DFT results

| formula | symmetry | functional | volume [Å³ per atom] |
|---|---|---|---|
| Cs₄BaI₆ | C2/m | r²SCAN+rVV10 | 58.4 |
| Nb3Te | Pm-3n | DFT (r2SCAN) | 18.3 |
| HfTi₂InB₂ | R3m | DFT (PBE) | 14.7 |
| Mg₉Se₈I₂ | P-3m1 | r²SCAN+rVV10 | 22.3 |
| LiZnNb₃O₉ | P3c1 | DFT (r2SCAN) | 11.7 |
| NaPtB | P-6m2 | DFT (PBEsol) | 16.7 |
| Ba₂Cd(BO₃)₂ | C2/m | DFT (r2SCAN) | 13.7 |
| TiNb₂ | I4/mmm | DFT (r2SCAN) | 17.7 |